- tetragonal SrScSb (space group P4/nmm, No. 129), magnesium-for-scandium substitution (MgSc), sublattice concentration 1/8: hybrid DFT (HSE06) average DOS within approximately ±0.4 eV of the Fermi level 0.602 states/eV per atom
- trigonal Ag₃Cu₂Al (space group P3m1, No. 156), neutral missing copper atom (VCu) (site 1 of 2), periodic cell with 24 atoms: GAM average DOS within approximately ±0.4 eV of the Fermi level 0.277 states/eV per atom
- hexagonal Ta₄SnC₂As (space group P6̄m2, No. 187): r2SCAN+SOC average DOS within approximately ±0.4 eV of the Fermi level 0.368 states/eV per atom
- monoclinic Pt₄Pd₃Al (space group C2/m, No. 12): r2SCAN+SOC average DOS within approximately ±0.4 eV of the Fermi level 0.900 states/eV per atom
- cubic Zr₂AgS₄ (space group Fd3̄m, No. 227), selenium-for-sulfur substitution (SeS), sublattice concentration 1/32: DFT (r2SCAN) average DOS within approximately ±0.4 eV of the Fermi level 0.401 states/eV per atom
- orthorhombic Pd₂Au₅Zn (space group Pbam, No. 55): WC average DOS within approximately ±0.4 eV of the Fermi level 0.282 states/eV per atom
- tetragonal Hf₆VCN₆ (space group I4/mmm, No. 139), fluorine-for-nitrogen substitution (F_N) (site 1 of 3), F doping level: 8.33%: EV93 average DOS within approximately ±0.4 eV of the Fermi level 0.375 states/eV per atom
- orthorhombic Au₂CuZrTe₄ (space group Fmm2, No. 42): GAM average DOS within approximately ±0.4 eV of the Fermi level 0.602 states/eV per atom